First-principles data

With DFT-r2SCAN, we obtain for a W substitutional on Ti in tetragonal Ti4O5 (I4/m, no. 87) (substitution level 1/16) a substitution energy of 4.66 eV.
With DFT-PBEsol, we obtain for a Te substitutional on Se (site 1 of 3) in monoclinic La6BiSe5 (C2/m, no. 12) (substitution level 1/15) a substitution energy of 1.01 eV.